- alpha-quartz silica, N-H pair (N<sub>O</sub>–H<sub>i</sub>), charge +1, spin 1/2, about C1 symmetry, nucleus: N with 1 H at 1.03 Å and 2 Si at 1.80 to 1.81 Å, part of the defect and with the most spin: DD-PBE0 on HSE06 geometries isotropic hyperfine parameter A<sub>iso</sub> of ¹⁴N 39.0 MHz, ¹⁴N anisotropic hyperfine constant b (A∥ = a + 2b) 43.8 MHz, ¹⁴N nuclear quadrupole coupling constant 4.32 MHz, site spin magnetisation (Voronoi-cell integration) 0.864 electrons
- amorphous InGaZnO4 (cooled at 270 K/ps), O atom (bonded to 2 Ga and 1 Zn; 2.59 Å from the defect) at interstitial H (charge +1; as a hydroxyl; nearest metals Ga at 2.6 Å, Zn at 2.7 Å, In at 2.7 Å, In at 3.0 Å and In at 3.0 Å): LAK on r2SCAN geometries (remark: such values missed their lab check; a learned potential made the glass; includes a lasting rearrangement of the glass) C_Q (e²qQ/h) of ¹⁷O 4.61 MHz
- W on an outer site of N in free-standing monolayer WSi2N4: rev-vdW-DF2 (remark: such values missed their lab check) (0/−) level relative to the valence band maximum 1.11 eV, (0/−) level's depth below the conduction band minimum 0.97 eV, (0/-1) transition level referenced to vacuum -4.24 eV
- Σ11 (113)[1-10] symmetric tilt grain boundary of CaF2-structured CoSi<sub>2</sub> with substitutional Ni on Si sites, 2.13 solute atoms per nm²: PBEsol + Landauer transport (remark: the same calculation in r2SCAN missed its lab check on pure metals' clean boundaries; may not be converged) change in specific resistance relative to the clean grain boundary -0.42 fΩ m², ASR (area-specific resistance) 1.45 fΩ m², mean electron reflection probability 54.1 %, area-normalized Landauer conductance 0.3720 ×10¹⁵ S/m²
- rocksalt-TaC(001)/fcc-Cu(111) interface, listed from the bottom up, matched at 5:9 surface cells, strained by up to 1%, each crystal's close-packed rows turned from the last one's by 16°: LAK + Landauer transport (remark: the same calculation in r2SCAN missed its lab check on sharp joins of pure metals; an idealized interface) ASR (area-specific resistance) 1.36 fΩ m², avg. electron reflectance as seen from the bottom TaC side 54.6 %, average reflection probability R for electrons incident from the upper Cu side 61.7 %, area-normalized Landauer conductance 0.4264 ×10¹⁵ S/m²
- zinc-blende InAs (space group F-43m), B on As's site: DD-RSH-CAM (remark: a further charge may be stable; a charge may not be stable; this method missed its lab check) lowest value of q among the stable charge states -2 e
- silicon (Si), Se-Cl pair (Se<sub>Si</sub>–Cl<sub>i</sub>), charge +1, atom: Si with 3 Si at 2.34 to 2.37 Å and 1 Se at 2.45 Å, 2.5 Å from the defect: HSE06 ΔSCF on r2SCAN geometries (remark: such values missed their lab check; one k-point can split like atoms by about 0.3 eV; the frozen core may make Si's shifts 10 to 20% too large) change in silicon 2p binding energy from its perfect-crystal value 0.90 eV
- 4H-SiC (space group P63mc), Ir on C's site, 4H polytype, quasi-cubic (k) C site, charge +1: DFT-r2SCAN off-centre shift of iridium relative to the lattice site 0.07 angstrom
- CH2C(C)OH adsorbed on Cu(111): rev-vdW-DF2 adsorbate net charge from Bader charge analysis -0.47 e, work-function difference between the surface with and without the adsorbate, one adsorbate per 0.9 nm² 0.08 eV, highest harmonic vibrational frequency of the adsorbate 3523 cm-1
- a-In-Zn-O (cation ratio In:Zn = 1:3), O atom (neighbours Zn at 1.96 Å (which has 4 O), Zn at 1.99 Å (5 O), Zn at 2.00 Å (4 O), In at 2.34 Å (6 O); 3.44 Å from the defect) at an O vacancy (charge +1; the missing O was bonded to 2 In and 2 Zn; nearest metals Zn at 1.8 Å, Zn at 2.3 Å, In at 2.4 Å, In at 2.6 Å and Zn at 2.8 Å): LAK on r2SCAN geometries (remark: not checked against measurements; a learned potential made the glass; it may ionize in a larger cell; this form is never the stable one in HSE06) ¹⁷O a<sub>iso</sub> -46.4 MHz, ¹⁷O hyperfine coupling A<sub>xx</sub> (smallest-magnitude principal value) -38.4 MHz, intermediate-magnitude ¹⁷O A-tensor principal component -38.7 MHz, largest-magnitude ¹⁷O A-tensor principal component -62.0 MHz
- amorphous In-Ga oxide (In:Ga = 1:1), O atom (bonded to 2 In and 1 Ga at 1.86 to 2.18 Å), defect-free, quenched sample 3: LAK on r2SCAN geometries (remark: such values missed their lab check; a learned potential made the glass) C_Q (e²qQ/h) of ¹⁷O 5.57 MHz
- fluorinated α-Al<sub>2</sub>O<sub>3</sub>(0001), θ(F) = 15.3 nm⁻², reaction AlH3* → Al vacancy + AlH3(g) at a top Al atom (originally bonded to 3 O and 3 F), 1.37 nm² cell: RPBE//r2SCAN+rVV10 (remark: not checked against measurements) etch product desorption energy 2.15 eV
- interstitial O in amorphous In-Ga oxide (In:Ga = 3:1), at a site where it rests at charge 0 as a peroxide ion, with O bonded to Ga at 2.03 Å, Ga at 2.03 Å, In at 2.22 Å, and O bonded to In at 2.25 Å, In at 2.29 Å: DD-PBE0 (remark: a learned potential made the glass; not checked against measurements, and a related check on crystals missed; one site in one model) (0/2−) level's depth below the conduction band minimum 1.12 eV, (0/2−) level relative to the valence band maximum 1.98 eV
- *CH<sub>3</sub>C(CH)OH + *O → *CH<sub>3</sub>C(C)OH + *OH on Ru(0001): harmonic transition-state theory on r2SCAN+rVV10//rev-vdW-DF2 (remark: the same calculation in rev-vdW-DF2 missed its lab check on barriers) log10 of the forward rate constant in site⁻¹ s⁻¹ at 200 °C and unit coverages -0.8, log10 of the forward rate constant in site⁻¹ s⁻¹ at 300 °C and unit coverages 1.8, log10 of the forward rate constant in site⁻¹ s⁻¹ at 400 °C and unit coverages 3.7, log10 of the reverse rate constant in s⁻¹ at 300 °C, per site at unit coverages 3.9
- interstitial Si inside the layer in free-standing monolayer 2H-MoS2: DFT-HSE06 (remark: the same atoms are lower as another defect; the spin is unsure; such sites, shapes and spins missed their lab check) total spin moment, charge state +1 3 μB
- C on Si's site near the interface of nitrided SiO2 on 4H-SiC(11-20), 0.9 Å into the 4H-SiC from interface 2, at a site bonded to 1 C + 2 N + 1 O: DFT-HSE06 (remark: one site in one model; one charge is only metastable; this method missed its lab check) Fermi level above the 4H-SiC VBM at which charge states 0 and -1 have equal formation energy 3.63 eV, thermodynamic charge-transition level ε(0/-1) below the conduction-band minimum of 4H-SiC -0.49 eV, 0/-1 CTL referenced to the VBM of amorphous SiO<sub>2</sub> 6.22 eV, E<sub>CBM</sub>(a-SiO<sub>2</sub>) − ε(0/-1) 1.25 eV, Fermi level above the 4H-SiC VBM at which charge states -1 and -2 have equal formation energy 3.83 eV, thermodynamic charge-transition level ε(-1/-2) below the conduction-band minimum of 4H-SiC -0.69 eV
- W(110) (clean surface), ordered monolayer of the amine C10H6F17N (R-NH2 → RNH2*, R = 1H,1H,2H,2H-perfluorodecyl), 2.83 molecules per nm², 1 per cell: rev-vdW-DF2 (remark: not checked against measurements) average reaction energy per adsorbate (uncoated surface and gas as reference, negative = favourable) -1.99 eV, area-normalised energy of reaction between the uncoated substrate and the vapour (negative when exothermic) -5.6 eV/nm², surface work function prior to functionalisation 5.08 eV
- the gas-phase dissociative electron attachment e⁻ + CH3CHFCH3 → iPr + F⁻, parent molecule: 2-fluoropropane: r2SCAN-D4//ωB97X-D3(BJ) (remark: not checked against measurements) thermochemical reaction threshold ΔE(0 K) 1.42 eV
- InRhLi<sub>2</sub> (space group F-43m, no. 216), r2SCAN structure: r2SCAN+SOC + Boltzmann transport with a constant relaxation time (remark: the same calculation in r2SCAN missed its lab check on Hall coefficients for a constant mean free path; the mean Hall coefficient's sign depends on the scattering that is assumed) low-field Hall coefficient R<sub>0</sub> at T = 295 K 0.412 ×10⁻¹⁰ m³/C
- clean (11-20) face of InN, reaction Si (adatom) + In (top layer) → Si (top layer) + In (adatom) (incorporation of an adatom), 1.40 nm² cell: r2SCAN+rVV10 (remark: includes a rearrangement of the surface) Bader charge of the Si atom (in the top layer) 2.97 e
- amorphous Ga<sub>2</sub>O<sub>3</sub>, O atom (neighbours Ga at 1.85 Å (which has 5 O), Ga at 1.88 Å (4 O), Ga at 1.90 Å (4 O); 2.42 Å from the defect) at an O vacancy holding one H (charge -1; as H on metal; the missing O was bonded to 4 Ga; nearest metals Ga at 1.9 Å, Ga at 2.1 Å, Ga at 2.2 Å, Ga at 2.3 Å and Ga at 3.2 Å): HSE06 ΔSCF on r2SCAN geometries (remark: not checked against measurements; a learned potential made the glass; metals trap two of the electrons, and in HSE06 such forms are almost never as stable as charge +1; without the cell's charged background, about 0.2 eV higher per unit of positive charge) E<sub>B</sub>(O 1s) − ⟨E<sub>B</sub>(O 1s, defect-free film)⟩ 0.53 eV
- *CH<sub>2</sub>CH<sub>2</sub>I → *CH<sub>2</sub>CHI + *H over Mo(110): RPBE//rev-vdW-DF2 (remark: the path may rise further; only an estimate, as no saddle converged; a reactant or product has no intact minimum) transition-state energy relative to the adsorbed reactant 0.19 eV
- Au atom occupying an Ta site in amorphous Ta<sub>4</sub>N<sub>5</sub>, mean over sites: DFT-r2SCAN (remark: not checked against measurements; a learned potential made the glass; only 1 site gave a value; sites were chosen for an easy hop of the host's atom) barrier to jump into a neighbouring Ta vacancy 1.01 eV
- Ta,N-codoped polar orthorhombic HfO<sub>2</sub> (Pca2₁) with Ta on 6.25% of cation sites and N on 3.12% of anion sites, stress-free, one quasi-random Hf30Ta2O62N2 cell: DFT-r2SCAN (remark: not checked against measurements) a lattice parameter 5.246 angstrom, lattice constant b 5.020 angstrom, c 5.057 angstrom
- titanium nitride (TiN) (space group Fm-3m, no. 225), He in an interstitial position (He<sub>i</sub>), most stable site, He next to 4 N and 4 Ti: DFT-r2SCAN (remark: rough, from a coarse k-mesh) relaxation volume 6.4 Å³
- Pt grown pseudomorphically on Rh(100): rev-vdW-DF2 (remark: the same calculation in r2SCAN+rVV10 missed its lab check on wetting; the program warned about an electronic state) −E<sub>ads</sub> per atom for the first monolayer, relative to free atoms (positive = bound) 6.27 eV
- gaseous Mg(NMe2)2, name: bis(dimethylamido)magnesium: r2SCAN-D4//ωB97X-D3(BJ) (remark: not checked against measurements) first vertical ionization energy 6.72 eV, adiabatic ionization energy (AIE) 6.74 eV, adiabatic electron affinity (AEA) 0.67 eV, anion VDE 1.21 eV
- amorphous oxide with a metal composition of In:Ga:Zn = 4:2:3, In atom (bonded to 5 O; 3.51 Å from the defect) at an O vacancy (charge +2; the missing O was bonded to 1 Ga and 2 Zn; nearest metals Zn at 2.0 Å, Ga at 2.1 Å, Zn at 2.3 Å, In at 3.5 Å and Ga at 3.6 Å): DFT-r2SCAN (remark: such values missed their lab check, which had only other elements; a learned potential made the glass) indium-115 quadrupolar coupling C_Q 153 MHz, electric-field-gradient (EFG) asymmetry η 0.44
- AlTiN<sub>2</sub> (space group I4<sub>1</sub>/amd, no. 141), vacancy-mediated Mn diffusion on the N sublattice, an ordered alloy: optB86b-vdW on r2SCAN geometries (remark: not checked against measurements) solute–vacancy binding energy (positive = attractive) 0.80 eV
- amorphous In-Ga-Zn oxide (In:Ga:Zn = 3:1:2), metal with a share of the trapped electrons at an O vacancy holding one H (charge -1; with two electrons trapped on metals): r2SCAN ΔSCF (remark: not checked against measurements; a learned potential made the glass; without the cell's charged background, about 0.2 eV higher per unit of positive charge; most sites may ionize in a larger cell; some sites include a lasting rearrangement of the glass; most sites are probably less stable than at charge +1) In 3d XPS binding-energy shift from the element's average in the defect-free film (mean over 16 In-occupied sites) -0.37 eV, lowest shift in In 3d core-electron binding energy (ΔCEBE) among 16 indium sites, measured from the indium mean in the defect-free film -1.23 eV, maximum ΔE<sub>B</sub>(In 3d) over 16 In-occupied sites, referenced to the mean for In in the defect-free film 0.14 eV, In 3d ⟨ΔE<sub>b</sub>⟩ over the 6 sites with bonds to 3 O (zero at the mean In binding energy of the film without defects) -0.46 eV, In 3d ⟨ΔE<sub>b</sub>⟩ over the 4 sites with bonds to 4 O (zero at the mean In binding energy of the film without defects) -0.24 eV, In 3d ⟨ΔE<sub>b</sub>⟩ over the 4 sites with bonds to 5 O (zero at the mean In binding energy of the film without defects) -0.33 eV
- C<sub>2</sub>H<sub>2</sub>* → 2 CH* on O-precovered Rh(111) (11.9 O/nm²), 1.01 nm² cell: optB88-vdW//rev-vdW-DF2 (remark: the same calculation in rev-vdW-DF2 missed its lab check on clean surfaces' barriers; the layer rearranges into a higher form than its reference, and a lower one may exist; any barrier to entering the layer is left out) transition-state energy relative to the gas-phase reactant 0.14 eV
- zinc telluride (ZnTe), Sb substituting for Te (Sb<sub>Te</sub>): r2SCAN+rVV10 with HSE06 band edges (remark: a further charge may be stable; this method missed its lab check) maximum stable charge state 0.00 e, lowest value of q among the stable charge states -1 e